First-principles data

Compound; Space group; Functional; Remark; Net moment [μB/atom]
Rb2GeS3; C2/m; r2SCAN+rVV10; -; 0.00
RbSc4Zr3N8; P2/m; DFT (r2SCAN); -; 0.00
Nb7Co6Pt2Au4Hg2Sn7; Amm2; DFT (r2SCAN); -; 0.00
Sc2CoRhGe2; P2_1/m; DFT (r2SCAN); the magnetic order is undecided; 0.00